ordered Rb₁.₅Na₀.₅WO₄ in P-3m1, No. 164, As substitutional on O (2-fold site), on 1 of 16 sublattice sites | DFT (r2SCAN) | lattice constant a 6.174 Å | lattice constant c 8.330 Å | average distance from the impurity site to its closest neighbour 2.409 Å | relative variation of the volume per atom 6.287 %